DFT results

crystal	symmetry	system	functional	remark	result
4H-silicon carbide	-	tungsten substitutional on silicon (W_Si), 4H, Si(k) site, q = +2, defect concentration 1×10²⁰ cm⁻³, free-carrier scattering neglected, directionally averaged	PBEsol (partly with r2SCAN force constants) + T-matrix and Boltzmann transport	the same calculation in r2SCAN missed its lab check on dopants that give free carriers; the defect's scattering is probably a little low; from a small supercell, whose images affect the defect strongly	LTC at 300 K with a 20 nm boundary MFP 23.6 W/(m K); LTC at 300 K with a 100 nm boundary MFP 46.1 W/(m K); LTC at 300 K with a 1000 nm boundary MFP 67.4 W/(m K)
diamond cubic Si	Fd-3m	interstitial Au, charge +1, no free-carrier scattering, 1e20 defects/cm³	HSE06 (partly with r2SCAN force constants) + T-matrix and Boltzmann transport	the same calculation in r2SCAN missed its lab check on dopants that give free carriers; from a small supercell, whose images affect the defect strongly; rough, as an atom is too loosely held to be harmonic	κ_lat at 300 K with defect-induced IFC changes alone (defect mass set to zero) 101 W/(m K)
wurtzite AlN	P63mc	Cd on Al's site, charge -1, no free-carrier scattering, 1e20 defects/cm³, averaged over directions	r2SCAN + T-matrix and Boltzmann transport	this method missed its lab check on dopants that give free carriers; the defect's scattering is probably a little low	LTC at 300 K with a 20 nm boundary MFP 29.0 W/(m K); LTC at 300 K with a 100 nm boundary MFP 60.1 W/(m K); LTC at 300 K with a 1000 nm boundary MFP 91.2 W/(m K)
alpha-Al2O3	R-3c	P on Al's site, neutral, 1e20 defects/cm³	r2SCAN + T-matrix and Boltzmann transport	this method missed its lab check	lattice thermal conductivity perpendicular to the c axis at 300 K 31.8 W/(m K); c-axis lattice thermal conductivity κ_L at 300 K 31.3 W/(m K)
zinc-blende boron nitride	-	phosphorus substitutional on boron (P_B), defects of charge +2, ignoring scattering from mobile carriers	PBEsol (partly with r2SCAN force constants) + T-matrix and Boltzmann transport	the same calculation in r2SCAN missed its lab check on dopants that give free carriers; the defect's scattering is probably a little low	lattice thermal conductivity at 300 K for a defect concentration of 1 × 10¹⁷ cm⁻³ 868 W/(m K); lattice thermal conductivity at 300 K for a defect concentration of 1 × 10¹⁸ cm⁻³ 858 W/(m K); κ_ph (T = 300 K, n_def = 1 × 10¹⁹ cm⁻³) 784 W/(m K); k_ph (300 K, defect conc. 1e20 cm⁻³) 518 W/(m K); phonon thermal conductivity at 300 K and a defect density of 1 × 10²¹ cm⁻³ 230 W/(m K)
indium gallium zinc oxide	R3m	tantalum substitutional on zinc (Ta_Zn), ordered cell, q = +3, no phonon-electron scattering, n_def = 1e20 cm⁻³, isotropic average	r2SCAN + T-matrix and Boltzmann transport	this method missed its lab check on dopants that give free carriers; the defect's scattering is probably a little low; the real, disordered material conducts heat much less well	LTC at 300 K with a 20 nm boundary MFP 4.45 W/(m K); LTC at 300 K with a 100 nm boundary MFP 6.84 W/(m K); LTC at 300 K with a 1000 nm boundary MFP 10.9 W/(m K)
C	Fd-3m	Pt on C's site, charge -1, 3 unpaired electrons, no free-carrier scattering	HSE06 (partly with r2SCAN force constants) + T-matrix and Boltzmann transport	the same calculation in r2SCAN missed its lab check on dopants that give free carriers; leaves out scattering by the defect's spin or reorientation; from a small supercell, whose images affect the defect strongly	lattice thermal conductivity at 300 K for a defect concentration of 1 × 10¹⁷ cm⁻³ 2570 W/(m K); lattice thermal conductivity at 300 K for a defect concentration of 1 × 10¹⁸ cm⁻³ 2380 W/(m K); κ_ph (T = 300 K, n_def = 1 × 10¹⁹ cm⁻³) 1570 W/(m K); k_ph (300 K, defect conc. 1e20 cm⁻³) 475 W/(m K)
β-gallium oxide	C2/m	hydrogen substitutional on oxygen (H_O), O site with CN = 3 (two neighbors are tetrahedral Ga), charge state +1, carrier scattering omitted, defect density 1E20/cm3, direction-averaged	r2SCAN + T-matrix and Boltzmann transport	this method missed its lab check on dopants that give free carriers	LTC at 300 K with the defect modelled solely by its mass difference ΔM 18.6 W/(m K)
gallium nitride	-	molybdenum substitutional on gallium (Mo_Ga), defect charge +1, spin moment 2 μ_B, concentration 1·10²⁰ cm⁻³, neglecting scattering by free electrons and holes	r2SCAN + T-matrix and Boltzmann transport	this method missed its lab check on dopants that give free carriers; the defect's scattering is probably a little low; leaves out scattering by the defect's spin or reorientation	lattice thermal conductivity perpendicular to the c axis at 300 K 147 W/(m K); c-axis lattice thermal conductivity κ_L at 300 K 133 W/(m K)
MgO	Fm-3m	Se on O's site, neutral, 1e20 defects/cm³	r2SCAN + T-matrix and Boltzmann transport	this method missed its lab check	LTC at 300 K with a 20 nm boundary MFP 14.9 W/(m K); LTC at 300 K with a 100 nm boundary MFP 22.2 W/(m K); LTC at 300 K with a 1000 nm boundary MFP 29.6 W/(m K)
β-Si3N4	P63/m	Fe on Si's site, charge -2, 4 unpaired electrons, no free-carrier scattering, 1e20 defects/cm³, averaged over directions	r2SCAN + T-matrix and Boltzmann transport	this method missed its lab check on dopants that give free carriers; the defect's scattering is probably a little low; leaves out scattering by the defect's spin or reorientation; may not be converged in the phonon mesh; this method makes the pure crystal's conductivity far too high	κ_lat at 300 K with the defect modeled as a pure force-constant perturbation 76.4 W/(m K)
gallium arsenide	-	selenium substitutional on arsenic (Se_As), N_defect = 1e20 cm^-3, charge state +1, free-carrier scattering omitted	r2SCAN + T-matrix and Boltzmann transport	this method missed its lab check on dopants that give free carriers; the defect's scattering is probably a little low	κ_lat at 300 K with the defect modeled as a pure force-constant perturbation 38.4 W/(m K)
zinc-blende boron phosphide	F-43m	antimony substitutional on boron (Sb_B), charge state +1, 1 unpaired electron, free-carrier scattering neglected, defect concentration 1 × 10²⁰ cm⁻³	HSE06 (partly with r2SCAN force constants) + T-matrix and Boltzmann transport	the same calculation in r2SCAN missed its lab check on dopants that give free carriers; leaves out scattering by the defect's spin or reorientation; from a small supercell, whose images affect the defect strongly	LTC at 300 K with a 20 nm boundary MFP 27.2 W/(m K); LTC at 300 K with a 100 nm boundary MFP 59.6 W/(m K); LTC at 300 K with a 1000 nm boundary MFP 93.3 W/(m K)